Crystal	Space group	System	Functional	Remark	Result
ordered Ta0.5Nb0.5Co2	P-6m2, hexagonal	(0001) biaxial strain, ε = -1.6%	DFT (PBE)	doubtful	E_strained − E_unstrained 7.754 meV per atom
Ti2CS2	I4/mmm, tetragonal	-	r2SCAN+D3(BJ)	doubtful	N(E) within ~0.2 eV of EF 0.150 states/eV per atom
TiMoSTe3	P3m1, trigonal	-	PW91	-	calculated bandgap energy 0.16 eV
Ta7TiC8	Pmmm, orthorhombic	(001) biaxial strain, ε = -0.8%	DFT (PBE)	-	unit-cell parameter a 3.129 angstrom; unit-cell parameter b 4.435 angstrom; lattice parameter c 12.66 angstrom; density ρ 13.33 g/cc; avg. NN distance rNN 2.212 angstrom; d_min(C–first shell) 2.203 angstrom
tungsten dioxide	-	sheet	PBE0@PBE	-	calculated bandgap energy 2.76 eV
GeWO5	I4mm	at 8 GPa	DFT (PBE)	doubtful	CBM effective mass 1.07 mₑ
NbZrSn2O8	P-4m2, tetragonal	-	MACE-MPA-0 (machine-learned potential)	-	formation energy from the elements -2.35 eV atom⁻¹
anatase-type tin dioxide	I41/amd, tetragonal	same cell size and shape as ZrO2	DFT-LDA	-	lowest zone-center optical phonon frequency (negative if imaginary) 144.5 cm^-1
L21 Ru2HfSn	-	-	DFT (r2SCAN)	-	Poisson's ratio from the Hill-averaged bulk and shear moduli 0.266; longitudinal sound velocity vl (polycrystalline) 5.513 km s⁻¹; transverse elastic wave velocity in the polycrystal 3.115 km s⁻¹; elastic Debye temperature θD 406.2 K
ordered MgS0.5Se0.5	P3m1, trigonal	pressure: 1 GPa	DFT (PBE)	-	static dielectric constant 7.0
W2CoNi	P4/mmm, tetragonal	-	PET-OMat-S (machine-learned potential)	not the ground state	atomic volume 13.5 Å^3/atom
SnSSe	-	sheet, in-plane εxx = εyy = +1.5%	DFT (PBE)	-	CBM effective mass 0.36 mₑ
PtNi5	Cmmm, orthorhombic	+2% [001] uniaxial strain, lateral dimensions fixed	MEAM (force field)	-	E_strained − E_unstrained 3.675 meV per atom; axial stress under uniaxial loading (tensile positive) 4.956 GPa
AuZn2	Fm-3m	on the lattice of AuAl2	DFT (PBEsol)	-	avg. NN distance rNN 2.599 angstrom; ⟨dNN⟩ (Zn site, 4-fold coordination) 2.599 angstrom
rock-salt yttrium monosulfide	-	-	PET-OMAD-S (machine-learned potential)	-	formation energy from the elements -2.16 eV atom⁻¹
BaAg2In	R-3m, rhombohedral	-	DFT (PBE)	-	N(E) within ~0.2 eV of EF 0.628 states/eV per atom; average vF 5.016 10⁵ m/s